Calculated properties

LaGa4 in Imma by r2SCAN => formation energy from the elements -0.5 eV atom⁻¹
tetragonal SnMgPr in I4/mmm by r2SCAN => formation energy from the elements -0.7 eV atom⁻¹
orthorhombic Sc$_3$CP in Cmcm by r2SCAN => formation energy from the elements -1.1 eV atom⁻¹
hexagonal GaRh$_3$CaSi in P$\bar{6}$m2 by r2SCAN => formation energy from the elements -0.8 eV atom⁻¹
orthorhombic AgRuMg$_4$La$_2$ in Amm2 by r2SCAN => formation energy from the elements -0.2 eV atom⁻¹
orthorhombic Al$_4$RhFeY$_2$ in Amm2 by r2SCAN => formation energy from the elements -0.6 eV atom⁻¹
orthorhombic MoTa$_3$ in Immm by r2SCAN => formation energy from the elements -0.1 eV atom⁻¹
GaMoO2 in P2/c by r2SCAN+U => formation energy from the elements -1.5 eV atom⁻¹
orthorhombic MoHg$_2$TlF$_6$ in Immm by r2SCAN+U => formation energy from the elements -2.0 eV atom⁻¹
C7H11N3O4 in P21 by r2SCAN+rVV10 => formation energy from the elements -0.3 eV atom⁻¹
orthorhombic InZn$_5$Ba$_2$ in Cmcm by r2SCAN => formation energy from the elements -0.2 eV atom⁻¹
trigonal Ga$_2$Pd$_2$YBa in P$\bar{3}$m1 by r2SCAN => formation energy from the elements -0.8 eV atom⁻¹
C4H3Cl2NS in P21/c by r2SCAN+rVV10 => formation energy from the elements -0.1 eV atom⁻¹
hexagonal Zn$_3$Ni$_2$La in P6/mmm by r2SCAN => formation energy from the elements -0.4 eV atom⁻¹
monoclinic RuY$_3$Ge$_3$ in C2/m by r2SCAN => formation energy from the elements -0.9 eV atom⁻¹
K2Zn5P4 in Cmcm by r2SCAN => formation energy from the elements -0.5 eV atom⁻¹
Li2CuHgCl6 in P1 by r2SCAN => formation energy from the elements -1.3 eV atom⁻¹
orthorhombic NiAg$_2$I$_4$ in Fmm2 by r2SCAN+U+rVV10 => formation energy from the elements -0.2 eV atom⁻¹
Sr2ZnReO6 in I4/m by r2SCAN => formation energy from the elements -2.4 eV atom⁻¹
orthorhombic TiAlFeO$_5$ in Cmc2$_1$ by r2SCAN+U => formation energy from the elements -2.8 eV atom⁻¹
monoclinic Fe$_2$Se$_3$O$_{12}$ in P2$_1$/c by r2SCAN+U => formation energy from the elements -1.0 eV atom⁻¹
tetragonal Sn$_2$InI$_5$ in I4/mcm by r2SCAN+rVV10 => formation energy from the elements -0.5 eV atom⁻¹
monoclinic RhSeF in C2/m by r2SCAN+rVV10 => formation energy from the elements -1.1 eV atom⁻¹
triclinic Cr$_3$MnP$_6$Te$_2$O$_{24}$ in P1 by r2SCAN+U => formation energy from the elements -2.2 eV atom⁻¹